Computed values

Calculations on Ru<sub>2</sub>Si (Pnma) (0.2 at.% Ru-rich) with r2SCAN + dilute-defect thermodynamics (remark: this method missed its lab check on diffusion in compounds) yield an effective activation energy at 300 °C of diffusion by the Ru vacancy, formation plus migration (along c) of 3.59 eV, an effective activation energy at 300 °C of diffusion by the Si vacancy, formation plus migration (along c) of 4.40 eV and an effective activation energy at 300 °C of diffusion by the Ru interstitial, formation plus migration (along c) of 4.21 eV.